Calculated properties

Within DFT-r2SCAN, an O atom (bonded to 2 In and 2 Zn at 1.94 to 2.17 Å) in amorphous InGaZnO4 of low density (5.24 g/cm³) (defect-free, quenched sample 3) (remark: such values missed their lab check; a learned potential made the glass) is found to have a ¹⁷O quadrupole coupling constant (C_Q) of 1.84 MHz and an electric field gradient asymmetry parameter of 0.71.